In2Ga2P2AsSb (space group P-4), 2/2 superlattice by SevenNet-0 (machine-learned potential) → volume per atom 26.3 Å3/atom
Zn2Pt3 (space group R-3m) by PBEsol → volume per atom 14.5 Å3/atom